Relaxed structures from a DFT study of interstitial C near the interface of Al2O3 on 4H-SiC(0001)

They can include metastable forms and reference structures, such as a clean host or a free molecule. Learned potentials proposed many of the starting structures, and made any amorphous part.

A periodic cell (Al50C76H4O81Si75, charge +4), relaxed in r2SCAN:
286
Lattice="11.0974 0 0 -0.4268 11.0892 0 0.2194 0.2714 24.2736" pbc="T T T"
C 8.169 0.775 0.114
C 10.313 3.054 0.203
C 7.306 3.724 0.201
C 4.276 4.419 0.164
C 6.475 6.635 0.21
C 0.426 8.184 0.17
C 5.591 9.61 0.16
C 2.589 10.467 0.224
C 0.043 0.079 0.263
C 5.171 1.499 0.305
C 1.279 5.2 0.342
C 3.421 7.498 0.258
C 8.665 8.891 0.255
C 2.208 2.317 0.351
C 9.447 5.95 0.407
Si 4.734 6.166 0.729
Si 6.481 0.247 0.771
Si 0.449 1.827 0.845
Si 8.595 2.5 0.759
Si 5.602 3.254 0.815
Si 1.687 6.98 0.784
Si 6.883 8.376 0.761
Si 3.927 9.197 0.826
Si 0.874 9.888 0.769
Si 8.988 10.664 0.813
Si 3.485 1.059 0.945
Si 7.717 5.425 0.873
Si 9.905 7.665 0.93
Si 2.634 4.033 0.968
Si 10.691 4.708 1.012
C 6.467 0.279 2.719
C 8.589 2.499 2.718
C 5.596 3.254 2.741
C 4.729 6.21 2.696
C 1.739 6.925 2.737
C 6.903 8.422 2.71
C 3.911 9.197 2.745
C 0.93 9.922 2.689
C 3.467 1.045 2.812
C 0.481 1.786 2.767
C 2.608 4.005 2.832
C 7.725 5.454 2.778
C 9.88 7.671 2.82
C 9.028 10.648 2.766
C 10.704 4.708 2.859
Si 2.205 8.659 3.12
Si 10.321 9.408 3.232
Si 6.88 2.017 3.345
Si 5.19 7.921 3.332
Si 7.31 10.144 3.348
Si 1.752 0.559 3.363
Si 9.861 1.295 3.362
Si 3.91 2.781 3.412
Si 0.904 3.496 3.435
Si 8.98 4.212 3.408
Si 6.011 4.98 3.369
Si 3.049 5.73 3.378
Si 0.046 6.425 3.421
Si 8.15 7.181 3.377
Si 4.34 10.908 3.378
C 2.197 8.601 5.234
C 0.911 8.775 5.16
C 10.704 9.164 5.189
C 1.759 0.644 5.286
C 9.869 1.301 5.289
C 6.856 2.018 5.27
C 3.901 2.778 5.307
C 0.903 3.513 5.324
C 8.982 4.223 5.308
C 6.009 4.995 5.28
C 3.048 5.719 5.29
C 0.031 6.369 5.332
C 8.156 7.207 5.285
C 5.167 7.94 5.261
C 7.309 10.145 5.274
C 4.29 10.89 5.283
Si 6.421 0.319 5.929
Si 3.487 1.079 5.948
Si 8.524 2.541 5.95
Si 5.601 3.278 5.931
Si 7.707 5.466 5.935
Si 4.751 6.217 5.939
Si 6.876 8.42 5.937
Si 0.453 1.855 5.962
Si 2.614 3.979 5.953
Si 10.683 4.673 5.962
Si 1.708 6.72 6.03
Si 9.84 7.549 5.976
Si 3.983 9.185 5.956
Si 8.784 10.877 6.043
Si 0.741 10.36 6.225
C 6.421 0.296 7.801
C 3.45 1.051 7.816
C 0.462 1.785 7.836
C 8.548 2.521 7.828
C 5.595 3.275 7.811
C 2.601 4.004 7.829
C 10.696 4.727 7.836
C 7.719 5.488 7.808
C 4.731 6.224 7.816
C 1.739 6.946 7.843
C 9.85 7.711 7.808
C 6.854 8.436 7.806
C 3.846 9.169 7.81
C 9.003 10.658 7.829
C 0.885 9.938 7.927
Si 11.109 0.101 8.549
Si 8.089 0.82 8.49
Si 5.162 1.558 8.457
Si 2.184 2.287 8.488
Si 10.254 3.009 8.482
Si 7.285 3.787 8.492
Si 4.315 4.497 8.472
Si 1.306 5.198 8.507
Si 9.413 5.97 8.478
Si 6.44 6.705 8.479
Si 3.458 7.436 8.486
Si 0.446 8.161 8.495
Si 8.547 8.919 8.471
Si 5.586 9.662 8.48
Si 2.628 10.441 8.514
C 5.16 1.557 10.31
C 10.252 2.99 10.345
C 9.437 6.009 10.328
C 6.445 6.709 10.347
C 8.559 8.946 10.326
C 8.1 0.785 10.353
C 2.185 2.283 10.375
C 7.298 3.804 10.39
C 4.31 4.493 10.354
C 1.31 5.205 10.384
C 3.438 7.445 10.361
C 0.465 8.165 10.355
C 5.565 9.654 10.358
C 2.601 10.425 10.38
C 10.706 11.133 10.384
Si 8.529 2.516 10.942
Si 6.378 0.293 11.003
Si 3.479 1.069 10.995
Si 0.465 1.786 10.963
Si 5.599 3.271 10.975
Si 2.612 4.007 10.991
Si 10.667 4.736 10.975
Si 4.748 6.222 10.977
Si 1.737 6.921 11.001
Si 9.838 7.725 10.995
Si 6.853 8.425 11.015
Si 3.868 9.161 10.994
Si 0.898 9.879 10.994
Si 8.967 10.66 10.966
Si 7.761 5.552 11.064
H 0.516 1.752 12.429
O 10.551 4.688 12.547
H 4.723 6.209 12.463
O 6.163 0.318 12.614
O 8.402 2.449 12.579
O 5.569 3.184 12.628
O 1.817 6.877 12.644
O 9.734 7.91 12.629
O 6.892 8.313 12.604
O 3.766 9.248 12.627
O 0.889 9.662 12.614
O 9.039 10.748 12.58
O 3.613 1.134 12.65
O 2.744 4.012 12.652
O 7.966 5.742 12.674
Al 4.253 10.814 13.52
Al 3.928 2.855 13.641
Al 8.087 7.454 13.59
Al 9.358 4.12 13.716
Al 1.987 8.475 13.73
Al 10.182 9.428 13.749
Al 9.568 1.048 13.804
Al 6.886 2.387 13.799
Al 2.554 5.426 13.976
O 10.333 2.631 14.132
O 10.535 11.139 14.387
O 7.955 1.041 14.62
O 5.13 1.916 14.647
O 7.734 3.791 14.602
O 8.685 8.933 14.627
O 2.711 10.163 14.605
O 3.922 4.387 14.747
O 2.875 7.094 14.738
O 2.094 1.78 14.812
O 0.454 8.708 14.794
Al 1.143 11.146 14.89
O 1.248 4.59 14.966
Al 0.713 2.849 15.059
O 9.753 5.261 15.068
O 5.169 10.435 15.14
O 7.602 6.841 15.248
Al 7.91 5.158 15.755
Al 6.692 11.172 15.788
Al 0.125 5.527 15.999
Al 3.841 9.617 16.085
Al 8.145 8.392 16.237
Al 4.761 1.391 16.28
Al 4.454 4.418 16.43
Al 2.857 7.175 16.504
O 10.975 2.396 16.615
Al 0.39 8.617 16.623
O 0.617 10.734 16.606
O 1 6.892 16.675
O 6.249 4.402 16.751
O 4.54 8.007 16.82
O 6.419 1.383 16.901
O 2.32 8.9 16.853
O 7.379 10.017 16.911
O 3.489 11.13 17.035
O 4.076 2.796 17.141
O 9.712 8.463 17.143
O 8.877 5.06 17.328
O 3.27 5.549 17.269
Al 0.246 0.976 17.589
O 0.337 4.707 17.639
Al 6.871 2.957 17.679
Al 10.038 3.571 17.736
O 7.305 7.449 17.723
Al 1.929 10.471 17.858
O 8.544 2.609 18.075
Al 5.639 7.777 18.193
O 1.864 1.135 18.39
Al 1.875 5.192 18.391
Al 8.656 6.479 18.362
Al 3.3 2.15 18.583
O 0.582 9.088 18.604
O 9.682 11.199 18.555
Al 7.118 10.311 18.686
Al 9.896 9.09 18.944
O 5.546 9.478 18.884
O 10.657 2.579 19.195
O 2.398 3.589 19.2
O 6.186 3.452 19.344
Al 9.159 1.451 19.383
O 9.828 7.255 19.423
O 2.69 10.017 19.363
O 4.608 1.198 19.475
O 5.37 6.444 19.492
O 7.372 0.81 19.568
O 8.195 9.309 19.614
Al 4.312 10.481 19.643
O 1.692 6.451 19.67
O 8.146 5.512 19.776
Al 1.788 8.417 19.8
Al 6.486 5.106 19.919
Al 1.032 2.83 20.07
Al 5.955 2.03 20.422
O 3.395 8.13 20.578
Al 9.437 6.285 20.908
O 1.528 1.368 21.029
Al 4.431 6.876 21.004
O 10.217 9.681 20.987
O 9.629 1.161 21.189
O 0.677 4.168 21.156
Al 1.503 5.804 21.39
Al 8.514 9.176 21.39
O 4.526 10.334 21.416
Al 11.17 0.266 21.454
O 1.38 9.077 21.502
O 4.445 2.566 21.594
O 3.419 5.483 21.6
O 11.023 6.826 21.736
O 8.295 7.392 21.727
O 7.209 2.326 21.798
O 6.438 5.132 21.775
O 5.72 7.863 21.844
O 9.248 4.677 22.018
Al 3.042 9.334 21.977
O 7.278 10.348 21.973
Al 3.011 1.452 22.072
Al 8.266 0.933 22.342
Al -0.023 8.526 22.448
Al 5.756 9.585 22.443
Al 7.656 3.947 22.489
Al 6.882 6.77 22.537
Al 3.957 4.067 22.575
Al 10.843 4.167 22.686
O 2.771 10.973 23
O 0.375 0.387 23.122
O 3.528 8.083 23.122
O 9.361 9.152 23.129
O 2.62 2.808 23.164
O 1.223 5.216 23.202
H 5.363 1.767 23.483
H 9.719 6.262 23.592

A periodic cell (Al50C76H4O81Si75, charge +4), relaxed in r2SCAN:
286
Lattice="11.0974 0 0 -0.4268 11.0892 0 0.2194 0.2714 24.2736" pbc="T T T"
C 8.145 0.783 0.107
C 10.298 3.051 0.198
C 7.29 3.731 0.197
C 4.263 4.422 0.161
C 6.463 6.642 0.204
C 0.408 8.194 0.171
C 8.636 8.909 0.246
C 5.558 9.613 0.172
C 0.022 0.081 0.276
C 5.149 1.502 0.304
C 1.268 5.203 0.324
C 3.414 7.501 0.252
C 2.561 10.464 0.259
C 2.194 2.317 0.359
C 9.433 5.963 0.403
Si 4.725 6.169 0.721
Si 6.458 0.251 0.773
Si 8.575 2.502 0.758
Si 5.587 3.255 0.813
Si 1.682 6.985 0.75
Si 6.859 8.385 0.759
Si 0.84 9.885 0.823
Si 8.961 10.677 0.825
Si 0.437 1.825 0.854
Si 7.703 5.431 0.864
Si 9.877 7.694 0.916
Si 3.896 9.196 0.858
Si 3.469 1.057 0.959
Si 2.624 4.036 0.965
Si 10.676 4.707 0.979
C 6.437 0.283 2.718
C 8.575 2.51 2.713
C 5.583 3.255 2.74
C 4.724 6.212 2.696
C 1.735 6.924 2.691
C 6.878 8.431 2.705
C 8.987 10.668 2.741
C 3.451 1.039 2.821
C 0.471 1.791 2.769
C 2.605 4.008 2.835
C 10.695 4.705 2.848
C 7.714 5.46 2.773
C 9.843 7.706 2.81
C 3.859 9.182 2.784
C 0.872 9.917 2.754
Si 0.018 6.45 3.194
Si 2.139 8.662 3.22
Si 6.869 2.016 3.344
Si 5.169 7.929 3.322
Si 1.735 0.55 3.389
Si 9.844 1.302 3.373
Si 3.902 2.769 3.418
Si 0.906 3.491 3.427
Si 8.965 4.217 3.402
Si 6.007 4.974 3.364
Si 3.049 5.733 3.361
Si 8.122 7.191 3.366
Si 10.247 9.453 3.378
Si 7.284 10.158 3.355
Si 4.319 10.897 3.387
C 0.804 7.502 5.193
C 1.762 8.461 5.191
C 1.745 0.541 5.293
C 9.85 1.322 5.286
C 6.868 2.026 5.267
C 3.898 2.745 5.312
C 0.918 3.524 5.318
C 9.01 4.252 5.304
C 6.052 4.965 5.277
C 3.135 5.669 5.288
C -0.031 6.504 5.257
C 8.12 7.201 5.279
C 5.166 7.919 5.264
C 10.205 9.491 5.299
C 7.272 10.169 5.273
C 4.29 10.883 5.297
Si 6.462 0.324 5.929
Si 3.448 1.036 5.948
Si 0.453 1.782 5.945
Si 8.561 2.524 5.935
Si 5.607 3.251 5.933
Si 7.733 5.467 5.94
Si 4.845 6.179 5.947
Si 6.883 8.464 5.938
Si 8.947 10.72 5.93
Si 2.636 3.954 5.962
Si 10.688 4.642 5.976
Si 9.682 7.854 5.997
Si 4.173 9.237 6.048
Si 0.763 10.002 5.98
Si 2.275 6.876 6.246
C 6.444 0.308 7.804
C 3.462 1.042 7.814
C 0.48 1.785 7.817
C 8.569 2.535 7.816
C 5.611 3.272 7.812
C 2.625 3.999 7.833
C 10.733 4.768 7.819
C 7.74 5.492 7.81
C 4.763 6.221 7.828
C 9.867 7.714 7.809
C 6.876 8.444 7.814
C 3.885 9.165 7.844
C 0.908 9.905 7.816
C 8.998 10.677 7.809
C 1.803 6.944 7.942
Si 8.14 0.81 8.471
Si 5.175 1.551 8.455
Si 2.193 2.272 8.478
Si 10.277 2.997 8.46
Si 7.306 3.783 8.488
Si 4.339 4.484 8.485
Si 1.343 5.185 8.523
Si 9.43 5.991 8.472
Si 6.478 6.712 8.491
Si 0.469 8.196 8.489
Si 8.572 8.962 8.481
Si 5.639 9.69 8.508
Si 2.605 10.433 8.484
Si 10.708 11.152 8.468
Si 3.537 7.446 8.575
C 8.121 0.796 10.346
C 5.174 1.557 10.309
C 10.272 2.998 10.322
C 9.458 6.01 10.322
C 8.578 8.95 10.334
C 10.732 11.123 10.333
C 2.201 2.283 10.365
C 7.312 3.807 10.387
C 4.327 4.495 10.364
C 1.33 5.204 10.391
C 6.469 6.714 10.355
C 3.478 7.449 10.421
C 0.484 8.164 10.35
C 5.592 9.667 10.378
C 2.612 10.419 10.361
Si 0.478 1.773 10.929
Si 8.548 2.52 10.929
Si 8.997 10.672 10.946
Si 6.409 0.315 11.008
Si 3.49 1.064 10.981
Si 5.614 3.267 10.98
Si 2.627 4 10.995
Si 10.683 4.735 10.972
Si 4.785 6.213 11.01
Si 1.751 6.923 11.012
Si 9.857 7.728 10.994
Si 6.879 8.431 11.026
Si 3.89 9.185 11.013
Si 0.911 9.883 10.982
Si 7.786 5.549 11.063
H 0.507 1.736 12.398
O 10.561 4.682 12.542
H 4.775 6.181 12.495
O 6.192 0.359 12.623
O 3.615 1.135 12.636
O 8.426 2.465 12.57
O 5.575 3.181 12.632
O 9.752 7.907 12.628
O 6.909 8.309 12.613
O 3.792 9.288 12.64
O 0.901 9.663 12.605
O 9.075 10.755 12.564
O 2.75 4.012 12.656
O 7.989 5.735 12.674
O 1.824 6.88 12.653
Al 4.271 10.858 13.535
Al 3.913 2.844 13.647
Al 8.11 7.452 13.592
Al 9.357 4.113 13.703
Al 1.991 8.487 13.738
Al 10.196 9.436 13.742
Al 9.588 1.05 13.796
Al 6.896 2.37 13.778
Al 2.562 5.43 13.982
O 10.345 2.633 14.126
O 10.552 11.144 14.387
O 7.973 1.036 14.611
O 5.112 1.878 14.633
O 7.734 3.781 14.598
O 8.7 8.937 14.624
O 2.715 10.178 14.613
O 3.927 4.383 14.749
O 2.884 7.101 14.741
O 2.109 1.798 14.801
O 0.461 8.714 14.794
Al 1.155 11.162 14.896
O 1.254 4.598 14.967
Al 0.72 2.858 15.055
O 9.756 5.253 15.06
O 5.182 10.433 15.146
O 7.616 6.84 15.246
Al 7.918 5.153 15.746
Al 6.706 11.174 15.785
Al 0.124 5.529 15.998
Al 3.846 9.62 16.085
Al 8.15 8.396 16.233
Al 4.769 1.389 16.283
Al 4.459 4.422 16.431
Al 2.859 7.18 16.506
O 10.982 2.399 16.61
Al 0.392 8.62 16.624
O 0.624 10.751 16.61
O 1.001 6.895 16.673
O 6.255 4.407 16.751
O 4.541 8.011 16.824
O 6.431 1.392 16.892
O 2.321 8.906 16.854
O 7.384 10.02 16.911
O 3.495 11.132 17.039
O 4.086 2.797 17.139
O 9.715 8.466 17.142
O 8.884 5.063 17.322
O 3.273 5.551 17.269
Al 0.248 0.988 17.601
O 0.341 4.709 17.639
Al 6.876 2.964 17.679
Al 10.044 3.572 17.733
O 7.305 7.452 17.72
Al 1.932 10.477 17.859
O 8.549 2.616 18.083
Al 5.64 7.781 18.195
O 1.87 1.144 18.399
Al 1.879 5.193 18.39
Al 8.656 6.482 18.358
Al 3.31 2.155 18.583
O 0.58 9.092 18.603
O 9.682 11.196 18.556
Al 7.116 10.314 18.684
Al 9.893 9.096 18.942
O 5.544 9.481 18.889
O 10.67 2.561 19.182
O 2.407 3.592 19.2
O 6.182 3.456 19.341
Al 9.159 1.448 19.384
O 9.825 7.259 19.421
O 2.685 10.022 19.364
O 4.614 1.198 19.47
O 5.365 6.449 19.492
O 7.374 0.813 19.565
O 8.19 9.312 19.613
Al 4.307 10.482 19.648
O 1.689 6.453 19.667
O 8.143 5.514 19.77
Al 1.784 8.422 19.8
Al 6.482 5.111 19.916
Al 1.044 2.818 20.061
Al 5.95 2.034 20.42
O 3.389 8.136 20.58
Al 9.433 6.289 20.905
O 1.524 1.363 21.04
Al 4.424 6.881 21.005
O 10.208 9.686 20.993
O 0.669 4.161 21.139
O 9.622 1.167 21.195
Al 1.492 5.802 21.382
Al 8.499 9.181 21.389
O 4.505 10.346 21.425
Al 11.161 0.269 21.469
O 1.371 9.079 21.501
O 4.432 2.561 21.594
O 3.41 5.484 21.599
O 11.017 6.829 21.737
O 8.289 7.393 21.723
O 7.198 2.332 21.793
O 6.432 5.138 21.77
O 5.716 7.872 21.837
O 9.241 4.675 22.014
Al 3.028 9.337 21.985
O 7.258 10.352 21.975
Al 3.005 1.439 22.089
Al 8.25 0.937 22.343
Al -0.036 8.537 22.446
Al 7.646 3.951 22.485
Al 6.873 6.776 22.531
Al 5.735 9.589 22.453
Al 3.942 4.064 22.572
Al 10.835 4.149 22.668
O 2.749 10.96 23.029
O 0.374 0.377 23.137
O 3.537 8.087 23.116
O 9.338 9.159 23.125
O 2.614 2.802 23.172
O 1.213 5.196 23.188
H 5.34 1.77 23.483
H 9.708 6.271 23.587

A periodic cell (Al50C76H4O81Si75, charge +4), relaxed in r2SCAN:
286
Lattice="11.0974 0 0 -0.4268 11.0892 0 0.2194 0.2714 24.2736" pbc="T T T"
C 8.159 0.802 0.094
C 10.313 3.081 0.224
C 7.298 3.739 0.197
C 4.268 4.434 0.166
C 6.467 6.648 0.207
C 0.421 8.208 0.169
C 8.647 8.918 0.227
C 5.576 9.625 0.16
C 2.587 10.482 0.244
C 0.043 0.093 0.267
C 5.164 1.513 0.299
C 3.423 7.52 0.262
C 2.204 2.334 0.358
C 1.278 5.234 0.362
C 9.437 5.966 0.401
Si 4.725 6.182 0.732
Si 6.868 8.393 0.749
Si 6.473 0.261 0.765
Si 8.59 2.519 0.757
Si 5.593 3.265 0.812
Si 1.693 7.021 0.806
Si 0.876 9.898 0.804
Si 8.973 10.693 0.78
Si 0.45 1.843 0.856
Si 7.705 5.436 0.865
Si 9.881 7.694 0.883
Si 3.917 9.213 0.866
Si 3.483 1.073 0.953
Si 2.628 4.052 0.976
Si 10.689 4.739 1.02
C 6.465 0.295 2.709
C 8.589 2.521 2.718
C 5.589 3.261 2.738
C 4.72 6.223 2.697
C 6.892 8.432 2.7
C 0.925 9.936 2.736
C 8.995 10.689 2.719
C 3.468 1.057 2.812
C 0.48 1.811 2.775
C 2.601 4.025 2.843
C 7.713 5.461 2.778
C 1.753 6.984 2.755
C 9.844 7.719 2.764
C 3.896 9.212 2.756
C 10.701 4.762 2.899
Si 10.289 9.471 3.145
Si 6.878 2.024 3.342
Si 0.049 6.518 3.287
Si 5.173 7.941 3.336
Si 7.295 10.152 3.341
Si 1.759 0.573 3.377
Si 9.859 1.314 3.365
Si 3.901 2.787 3.415
Si 0.9 3.518 3.435
Si 8.971 4.228 3.399
Si 5.99 4.983 3.361
Si 3.037 5.756 3.388
Si 8.129 7.188 3.352
Si 2.212 8.708 3.37
Si 4.346 10.916 3.389
C 0.073 6.965 5.226
C 10.813 8.277 5.206
C 10.367 9.499 5.211
C 1.77 0.572 5.285
C 9.866 1.28 5.287
C 6.869 2.018 5.266
C 3.875 2.777 5.308
C 0.893 3.514 5.332
C 8.967 4.227 5.311
C 5.962 4.96 5.275
C 3.01 5.74 5.296
C 8.051 7.134 5.278
C 5.172 7.934 5.261
C 2.272 8.726 5.298
C 7.326 10.124 5.261
C 4.348 10.915 5.289
Si 6.461 0.302 5.923
Si 3.502 1.058 5.938
Si 8.541 2.47 5.946
Si 5.582 3.243 5.931
Si 7.624 5.4 5.946
Si 4.735 6.223 5.936
Si 6.834 8.43 5.939
Si 3.963 9.199 5.933
Si 8.945 10.708 5.949
Si 0.471 1.748 5.957
Si 2.615 4.011 5.96
Si 1.894 7.033 5.992
Si 1.126 9.989 6.009
Si 10.61 4.428 6.073
Si 9.532 7.273 6.228
C 6.45 0.277 7.8
C 3.463 1.029 7.81
C 0.479 1.756 7.824
C 8.566 2.494 7.824
C 5.599 3.25 7.81
C 2.608 3.99 7.828
C 7.713 5.457 7.819
C 4.736 6.208 7.817
C 1.75 6.938 7.83
C 6.862 8.415 7.815
C 3.895 9.165 7.82
C 0.909 9.886 7.824
C 9.023 10.616 7.799
C 10.704 4.728 7.854
C 9.83 7.658 7.915
Si 8.127 0.769 8.47
Si 5.176 1.525 8.452
Si 2.198 2.261 8.475
Si 10.269 2.939 8.489
Si 7.285 3.742 8.497
Si 4.322 4.479 8.473
Si 1.345 5.205 8.492
Si 6.435 6.692 8.492
Si 3.478 7.444 8.489
Si 0.485 8.157 8.491
Si 8.532 8.925 8.502
Si 5.592 9.651 8.49
Si 2.634 10.404 8.492
Si 10.727 11.117 8.469
Si 9.389 5.913 8.556
C 8.119 0.764 10.342
C 5.172 1.532 10.307
C 10.267 2.969 10.343
C 8.562 8.928 10.347
C 10.725 11.098 10.332
C 2.196 2.264 10.364
C 7.303 3.779 10.393
C 4.318 4.473 10.354
C 1.32 5.192 10.373
C 9.44 5.974 10.373
C 6.454 6.689 10.36
C 3.449 7.43 10.365
C 0.472 8.145 10.353
C 5.582 9.639 10.373
C 2.606 10.404 10.366
Si 0.482 1.742 10.935
Si 8.538 2.489 10.937
Si 6.398 0.277 11.004
Si 3.487 1.044 10.982
Si 5.6 3.244 10.978
Si 2.619 3.986 10.985
Si 10.691 4.707 10.988
Si 4.751 6.202 10.982
Si 1.747 6.906 10.999
Si 9.848 7.711 11.006
Si 6.858 8.41 11.034
Si 3.877 9.151 10.993
Si 0.907 9.863 10.981
Si 8.993 10.648 10.953
Si 7.756 5.521 11.089
H 0.511 1.706 12.404
H 4.724 6.185 12.468
O 6.181 0.321 12.617
O 3.616 1.114 12.638
O 8.416 2.438 12.574
O 5.569 3.165 12.629
O 2.741 3.997 12.648
O 10.576 4.659 12.557
O 1.825 6.862 12.643
O 9.746 7.889 12.638
O 6.898 8.284 12.621
O 3.768 9.242 12.627
O 0.892 9.651 12.604
O 9.072 10.741 12.568
O 7.976 5.709 12.696
Al 4.266 10.814 13.52
Al 3.902 2.826 13.65
Al 8.104 7.443 13.603
Al 9.358 4.108 13.715
Al 2 8.473 13.723
Al 10.199 9.425 13.745
Al 9.58 1.039 13.799
Al 6.887 2.367 13.791
Al 2.561 5.422 13.969
O 10.34 2.622 14.133
O 10.552 11.137 14.385
O 7.965 1.028 14.612
O 5.12 1.888 14.642
O 7.737 3.772 14.606
O 8.7 8.93 14.627
O 2.72 10.167 14.601
O 3.921 4.374 14.744
O 2.887 7.091 14.734
O 2.112 1.794 14.789
O 0.467 8.701 14.788
Al 1.16 11.153 14.88
O 1.254 4.592 14.963
Al 0.721 2.853 15.053
O 9.756 5.249 15.067
O 5.185 10.414 15.132
O 7.615 6.835 15.256
Al 7.912 5.147 15.754
Al 6.697 11.165 15.782
Al 0.13 5.527 15.995
Al 3.852 9.613 16.08
Al 8.154 8.395 16.238
Al 4.766 1.393 16.286
Al 4.456 4.417 16.426
Al 2.865 7.175 16.499
O 10.994 2.401 16.616
Al 0.4 8.617 16.618
O 0.633 10.741 16.596
O 6.252 4.401 16.746
O 1.008 6.891 16.672
O 4.547 8.006 16.822
O 2.328 8.9 16.845
O 6.426 1.383 16.895
O 7.387 10.018 16.91
O 3.501 11.126 17.028
O 4.078 2.797 17.143
O 9.722 8.469 17.14
O 8.879 5.061 17.329
O 3.275 5.549 17.267
Al 0.259 0.975 17.58
O 0.34 4.715 17.637
Al 6.878 2.958 17.675
Al 10.046 3.575 17.735
O 7.311 7.454 17.725
Al 1.942 10.473 17.849
O 8.552 2.61 18.065
Al 5.645 7.784 18.195
O 1.874 1.134 18.384
Al 1.877 5.202 18.389
Al 8.661 6.482 18.361
Al 3.298 2.159 18.588
O 0.59 9.095 18.597
O 9.693 11.212 18.55
Al 7.121 10.321 18.681
Al 9.904 9.098 18.94
O 5.551 9.486 18.887
O 10.655 2.6 19.206
O 2.395 3.597 19.201
O 6.189 3.462 19.338
Al 9.167 1.459 19.379
O 9.831 7.264 19.421
O 2.701 10.016 19.35
O 4.612 1.205 19.471
O 5.372 6.455 19.495
O 7.378 0.821 19.564
O 8.201 9.321 19.605
Al 4.316 10.489 19.645
O 1.694 6.461 19.669
O 8.15 5.52 19.778
Al 1.794 8.43 19.798
Al 6.488 5.116 19.917
Al 1.031 2.848 20.081
Al 5.95 2.044 20.42
O 3.391 8.136 20.589
Al 9.439 6.3 20.909
O 1.53 1.38 21.029
Al 4.432 6.885 21.008
O 10.221 9.695 20.977
O 9.632 1.169 21.19
O 0.686 4.184 21.174
Al 1.508 5.823 21.395
Al 8.512 9.193 21.379
O 4.517 10.347 21.419
Al 11.174 0.277 21.459
O 1.383 9.104 21.496
O 4.437 2.573 21.596
O 3.418 5.49 21.601
O 11.026 6.845 21.736
O 8.295 7.407 21.726
O 7.206 2.345 21.787
O 6.438 5.146 21.772
O 5.717 7.879 21.845
O 9.252 4.69 22.024
Al 3.041 9.341 21.99
O 7.271 10.363 21.964
Al 3.005 1.457 22.085
Al 8.257 0.949 22.327
Al -0.018 8.55 22.439
Al 5.752 9.601 22.447
Al 7.655 3.961 22.485
Al 6.879 6.785 22.534
Al 3.948 4.075 22.578
Al 10.848 4.192 22.699
O 2.77 10.978 23.018
O 0.405 0.405 23.127
O 3.518 8.081 23.125
O 9.357 9.186 23.106
O 2.613 2.82 23.169
O 1.219 5.248 23.22
H 5.355 1.78 23.477
H 9.709 6.248 23.585
